DFT results

Y6Sc2O (Fm-3m) / r2SCAN meta-GGA / volume 27 Å3/atom
K4Li2AlGaP4 (I222), at 2 GPa / GGA-PBEsol / calculated min. direct gap 1.936 eV